compound; symmetry; method; cell volume per atom [Å³/atom]
AuK5O2Te; P4/mmm; HSE06; 30
GaZn2Hf3; P4/mmm; HSE06; 18